Calculations on Mo(C₆H₆)(CO)₂* → Mo(CO)₂* + C₆H₆* on Mo(110) with RPBE//rev-vdW-DF2 (remark: a much lower path may exist; DFT didn't follow the whole path) yield a transition-state energy relative to the adsorbed reactant of 2.90 eV.

Calculations on the bond scission of adsorbed Al(CH₃)F₂ that gives Al(CH₃)F* and F* on rhodium (211) with RPBE//rev-vdW-DF2 yield a transition-state energy relative to the adsorbed reactant of 1.09 eV and an apparent activation energy relative to the gas-phase reactant of 0.05 eV.

Calculations on CH₃CCH(ads) → CH₃CC(ads) + H(ads) on hexagonal MoSi₂(10-11) (Si termination) with r2SCAN+rVV10//rev-vdW-DF2 (remark: the same calculation in rev-vdW-DF2 missed its lab check; a much lower path may exist) yield a transition-state energy relative to the adsorbed reactant of 1.66 eV and an apparent activation energy relative to the gas-phase reactant of -1.19 eV.

With r2SCAN+rVV10//rev-vdW-DF2, we obtain for the reaction CCCCC* → CCC* + C2* on Si-terminated NbSi2(10-12) (remark: the same calculation in rev-vdW-DF2 missed its lab check; the surface itself rearranges) a transition-state energy relative to the adsorbed reactant of 1.12 eV.

Calculations on scission of surface-bound CC(C)CHCHCC into surface-bound CCHCHC(C)C and a carbon adatom on Ru(10-15) with optB88-vdW//rev-vdW-DF2 (remark: the same calculation in rev-vdW-DF2 missed its lab check) yield a transition-state energy relative to the adsorbed reactant of 1.61 eV.

Calculations on the decomposition of chemisorbed or physisorbed CHNH₂ to surface-bound CNH₂ and H on Co/Si-terminated CoSi(100) with rev-vdW-DF2 (remark: this method missed its lab check) yield a transition-state energy relative to the adsorbed reactant of 0.91 eV.

With r2SCAN+rVV10//rev-vdW-DF2, we obtain for the reaction CH2C(O)O* → CH2* + CO2* on Co(0001) (remark: the same calculation in rev-vdW-DF2 missed its lab check) a transition-state energy relative to the adsorbed reactant of 0.92 eV.

Calculations on the reaction Rh(CH2CCH2)* → Rh* + CH2CCH2* on Si-terminated MnP-type RhSi(011) (axes b < a < c) with RPBE//rev-vdW-DF2 (remark: a much lower path may exist) yield a transition-state energy relative to the adsorbed reactant of 1.16 eV.

Calculations on the reaction CH3CH(CH3)CH3* → CH3CH(CH2)CH3* + H* on Al/Sc-terminated Al3Sc(111) with RPBE//rev-vdW-DF2 (remark: the reactant is unbound in this method, so this means little) yield a transition-state energy relative to the adsorbed reactant of 1.65 eV.

With rev-vdW-DF2, we obtain for the fragmentation of surface-bound CHNH₂ into surface-bound NH₂ and CH on the (001) face of beta-Mo₂N terminated by molybdenum and nitrogen (remark: this method missed its lab check) a transition-state energy relative to the adsorbed reactant of 0.49 eV.

Calculations on the reaction CH3CCHCCH2* → CH3CCH* + CH2C* on Al/Rh-terminated RhAl(110) with RPBE//rev-vdW-DF2 (remark: the barrier may be too low, as DFT didn't follow the whole path) yield a transition-state energy relative to the adsorbed reactant of 1.16 eV.

Calculations on the elementary step CH₃CH* + * → CH₂CH* + H* on CoSi₂(111) with Si termination with RPBE//rev-vdW-DF2 yield a transition-state energy relative to the adsorbed reactant of 1.18 eV.